Simulation summary

Task: estimate the HSE result for Sr$_{2}$Ta$_{2}$O$_{7}$ (Cmcm).
Answer: calculated least direct gap 4.50 eV, calculated band gap with spin-orbit coupling 4.47 eV, density 6.99 g/cm³ and energy above competing phases -21 meV/atom
Experimentally, it has a band gap of 4.5 eV and a band gap of 4.6 eV (powder).

Task: estimate the HSE result for Rb$_{3}$(SH)$_{2}$(SeH) (P2$_{1}$/c).
Answer: calculated least direct gap 4.07 eV and calculated band gap with spin-orbit coupling 3.98 eV